Calculated properties

r²SCAN+rVV10 run on Si adsorbed on free-standing single-layer 2H-MoSe2 (remark: the same atoms are lower as another defect; such values missed their lab check) finished: donor level (+/0) above E_v = 0.74 eV, donor level (+/0) below E_c = 0.83 eV, ε(+1/0) vs. vacuum = -4.84 eV
G0W0@r²SCAN + r²SCAN relaxation energies run on ZnSe (zinc selenide), As on the Zn site (AsZn) (remark: a charge may not be stable; the host's gap may be too narrow; not converged with the cell's size; not checked against measurements) finished: double donor level (2+/+) above E_v = 0.25 eV
HSE run on bixbyite In2O3 in Ia-3, interstitial Ni (remark: a lower state may be missing; less sure for a partly filled d or f shell; a charge may not be stable; the carriers may be the host's own; the host's gap may be too narrow; this method missed its lab check) finished: triple donor level (3+/2+) above E_v = 0.01 eV, triple donor level (3+/2+) below E_c = 2.60 eV
DD-RSH-CAM run on 3C-SiC in F-43m, Ni on Si's site (remark: less sure for a partly filled d or f shell; this method missed its lab check) finished: donor level (+/0) above E_v = 0.52 eV, donor level (+/0) below E_c = 1.93 eV, acceptor level (0/-) above E_v = 0.88 eV, acceptor level (0/-) below E_c = 1.56 eV, double acceptor level (-/2-) above E_v = 2.08 eV, double acceptor level (-/2-) below E_c = 0.36 eV
DD-RSH-CAM run on hawleyite (cadmium sulfide), P at an interstitial site (P_i) (remark: a lower state may be missing; the guest may have taken a host atom's site; this method missed its lab check) finished: acceptor level (0/-) above E_v = 2.32 eV, acceptor level (0/-) below E_c = 0.36 eV
HSE run on Si (silicon), Ni substitutional (NiSi), ground-state configuration in each charge state (remark: the spin is unsure) finished: acceptor level (0/-) above E_v = 0.63 eV, pressure coefficient of the (0/-1) transition level relative to the valence band maximum = 7 meV/GPa, d(E_C − E_T)/dp, 0/-1 level = -24 meV/GPa; vs experiment: Si (Fd-3m): defect level above the valence band 0.21 eV (for Ni, acceptor, atomic configuration uncertain, Hall effect or DLTS)
r²SCAN+rVV10 with HSE06 band edges run on 2H-MoS2 in P63/mmc, I on S's site (remark: this method missed its lab check) finished: donor level (+/0) above E_v = 1.06 eV, donor level (+/0) below E_c = 0.42 eV, acceptor level (0/-) above E_v = 1.35 eV, acceptor level (0/-) below E_c = 0.13 eV
HSE06 on r²SCAN geometries run on interstitial Co in amorphous CaMgSi2O6, ensemble mean over amorphous models, lowest-energy site in each (remark: not checked against measurements; a learned potential made the glass) finished: triple donor level (3+/2+) above E_v = 0.88 eV, double donor level (2+/+) above E_v = 3.98 eV, donor level (+/0) above E_v = 4.29 eV, acceptor level (0/-) above E_v = 4.93 eV
G0W0@r²SCAN + r²SCAN+rVV10 relaxation energies run on alpha-GeTe in R3m, Ru on Ge's site (remark: spin-orbit coupling matters here, and is left out; less sure for a partly filled d or f shell; a charge may not be stable; not converged with the cell's size; not checked against measurements) finished: transition level (3-/4-) above E_v = 0.64 eV
G0W0@r²SCAN + r²SCAN+rVV10 relaxation energies run on cristobalite-like germanium diselenide in I-42d, Sb on the Se site (SbSe) (remark: not converged with the cell's size; not checked against measurements) finished: donor level (+/0) above E_v = 0.93 eV, acceptor level (0/-) above E_v = 1.78 eV
r²SCAN with HSE06 band edges run on orthorhombic Ta3N5 (tantalum(V) nitride) in Cmcm, Ni on the Ta site (NiTa), 8f position, CN = 6 (N), average neighbour distance 2.09 Å (remark: less sure for a partly filled d or f shell; this method missed its lab check) finished: double acceptor level (-/2-) above E_v = 1.12 eV, double acceptor level (-/2-) below E_c = 1.15 eV, triple acceptor level (2-/3-) above E_v = 1.38 eV, triple acceptor level (2-/3-) below E_c = 0.89 eV
r²SCAN run on an extra Mg atom in hydrogenated amorphous silicon, with 10% H, mean over cells' lowest sites (remark: not checked against measurements; a learned potential made the glass) finished: transition level (2+/0) above E_v = 0.22 eV